We ran PBE+D3(BJ) on C1 Ge1 Pb1 S1 (space group P3m1) ((0001)-plane biaxial strain: -0.5%) (remark: doubtful) and found that its electronic DOS in a window of about ±0.2 eV centered on the Fermi energy is 0.089 states/eV per atom. When Ge1 In2 O7 Si1 (space group Cm) is calculated with PBE+D3 (remark: doubtful: it includes the strain energy of another functional's geometry), the formation enthalpy is -1.86 eV per atom.